Calculated properties

ordered Ba0.5Sr0.5TiO3 [R3m], (0001) in-plane biaxial strain of +2%; PBEsol+SOC; energy relative to the unstrained cell 9.978 meV/atom; mean in-plane stress, positive in tension 6.282 GPa